DFT results

formula & space group & method & lowest zone-center optical phonon frequency (negative if imaginary) [cm⁻¹] \\
\hline
CoNi₂Pt₃ & No. 12 & SevenNet-l3i5 (machine-learned potential) & 12.10 \\
ScZrRuIr & F-43m & optB88-vdW & 156.8 \\
O₆TaTi₂ & No. 136 & SevenNet-l3i5 (machine-learned potential) & 65.91 \\
CoPt₅ & No. 189 & PBEsol & 75.62 \\